Crystal & Case & Method & Remark & Result \\
\hline
carbon interstitial near the heterointerface of an amorphous Al$_2$O$_3$ film on amorphous InGaZn$_4$O$_7$ & 5.7 Å into the amorphous InGaZn4O7 from interface 2, bonded to 3 O at charge +4, bonded to 1 In + 2 O at charge +2 & HSE06 & one site in one model; one charge is only metastable; includes a wider rearrangement of the stack; not converged with the cell's size; an unsure charge correction; its depth differs with its charge; this method missed its lab check & thermodynamic charge-state transition energy (+4/+3) measured from the valence band top of amorphous InGaZn$_4$O$_7$ 4.46 eV; trap depth below the conduction band of amorphous InGaZn$_4$O$_7$, +4/+3 transition -1.99 eV; thermodynamic charge-state transition energy (+4/+3) measured from the valence band top of amorphous Al$_2$O$_3$ 4.72 eV; trap depth below the conduction band of amorphous Al$_2$O$_3$, +4/+3 transition 0.72 eV \\
Al replacing Hf near the interface of an amorphous HfO$_2$ layer on amorphous InGaZn$_4$O$_7$ & site in the amorphous HfO$_2$ film, 1.0 Å off interface 1, CN = 5 (O) & r2SCAN & one site in one model; a metastable level in HSE06; the glass itself may hold the carrier; involves a charge at which the stack's own anions bond to each other; not converged with the cell's size; the same calculation in HSE06 missed its lab check & thermodynamic charge-state transition energy (+1/0) measured from the valence band top of amorphous InGaZn$_4$O$_7$ 0.62 eV \\